* oxygen vacancy with 2 incorporated hydrogen atoms near the interface of monoclinic HfO$_{2}$(001) on amorphous SiO$_{2}$, at a depth of 2.5 Å in monoclinic HfO$_{2}$ from interface 1: HSE06 (remark: one site in one model) total spin moment in charge state -1 1 μ_B, largest atomic Hirshfeld spin population, on Hf, charge state -1 0.33 μ_B
* V_O–N complex near the a-HfO$_{2}$/1L-WS$_{2}$ interface, 1.1 Å from interface 1 on the amorphous HfO$_{2}$ side: HSE06+D3(BJ) (remark: one site in one model; the defect moves or rebonds away from this site) total spin moment in charge state +3 0.00 μ_B, distance from the N atom to its nearest bonded neighbor, O, in the +3 charge state 1.430 Å, IAO-based partial atomic charge on N at total charge +3 -0.14 e